Task: estimate the AM05 result for In4AlP3Sb2 [I-4m2].
Answer: electron effective mass 0.04 m_e

Q: What does PBEsol give for ordered Mg0.25Hg0.25Zn0.25Cd0.25S [Pm] (remark: doubtful: it relaxed to a cell whose proportions differ from the given one's by over 8%)?
A: The electron effective mass is 0.13 m_e.

Q: What does r2SCAN give for CsLaTe2 [R3m]?
A: The electron effective mass is 0.68 m_e.

Q: What does r2SCAN+rVV10 give for an isolated sheet of CoO8Cl2 [R-3] (2 layers thick) (remark: doubtful)?
A: The electron effective mass is 8.45 m_e.

Task: estimate the HISS+SOC result for an isolated sheet of ZrTeS4 [P2/m] (3 layers thick) (remark: doubtful).
Answer: electron effective mass 0.23 m_e

Q: What does HSE06 give for InAlS2 [C2] (remark: doubtful)?
A: The electron effective mass is 0.39 m_e.

Q: What does LDA give for SiAsS [P-1]?
A: The electron effective mass is 0.42 m_e.

Q: What does r2SCAN give for HfGeO4 [P21212]?
A: The electron effective mass is 0.46 m_e.

Q: What does LDA give for ordered Na0.5Li0.5HSe [Pnn2]?
A: The electron effective mass is 0.35 m_e.

Task: estimate the LDA result for rhombohedral perovskite KNbO3.
Answer: electron effective mass 0.85 m_e

Task: estimate the r2SCAN result for CsIF [I4/mmm].
Answer: electron effective mass 1.09 m_e

Q: What does r2SCAN give for Ba2AuO2I [R-3m]?
A: The electron effective mass is 0.62 m_e.

Q: What does r2SCAN give for PbSnSSe [R3m]?
A: The electron effective mass is 0.24 m_e.

Q: What does PBEsol give for Sr8Bi3SbO2 [Amm2]?
A: The electron effective mass is 0.19 m_e.

Task: estimate the r2SCAN result for Cs4OBr2 [I4/mmm].
Answer: electron effective mass 0.42 m_e

Q: What does HSE06 give for Rb3Na2AuSb2 [R-3m]?
A: The electron effective mass is 0.18 m_e.

Q: What does r2SCAN give for ordered La2Te2.75S0.25 [C2]?
A: The electron effective mass is 0.51 m_e.

Q: What does PBEsol give for BaZnSe2 [Pnma]?
A: The electron effective mass is 0.46 m_e.

Task: estimate the rev-vdW-DF2 result for ordered MoTe1.25S0.75 [Cm] (remark: doubtful).
Answer: electron effective mass 0.66 m_e

Q: What does r2SCAN give for CaMg2CdTe4 [I4/mmm]?
A: The electron effective mass is 0.25 m_e.

Task: estimate the r2SCAN+D3(BJ) result for CsK2AsO4 [I-42m].
Answer: electron effective mass 0.44 m_e

Q: What does LDA give for CuGeO3 [C2/m] (remark: not the ground state)?
A: The electron effective mass is 1.78 m_e.

Q: What does r2SCAN give for ordered ZnAl0.75In0.25NO [P1]?
A: The electron effective mass is 0.26 m_e.

Task: estimate the r2SCAN result for BiScO3 [R3c].
Answer: electron effective mass 0.71 m_e

Task: estimate the rev-vdW-DF2 result for an isolated sheet of rhombohedral CrCl3 (2 layers thick) (remark: doubtful).
Answer: electron effective mass 5.42 m_e

Q: What does r2SCAN give for a sheet of AgGaP2S6 [C2] (1 layer)?
A: The electron effective mass is 0.52 m_e.

Q: What does r2SCAN give for Cs2SeO3 [P-3m1] (remark: doubtful)?
A: The electron effective mass is 2.15 m_e.

Task: estimate the PBEsol result for ordered Hg0.25Zn0.75Te [Pmm2].
Answer: electron effective mass 0.05 m_e

Task: estimate the PBEsol result for RbK2I3 [P-3m1].
Answer: electron effective mass 0.32 m_e

Task: estimate the rVV10 result for As4Se3SBr4 [Cm].
Answer: electron effective mass 0.23 m_e

Q: What does TPSS give for BaPtO3 [P63mc] (remark: doubtful)?
A: The electron effective mass is 1.37 m_e.

Q: What does GAM give for Cs2KAu3C6 [C2/m]?
A: The electron effective mass is 0.44 m_e.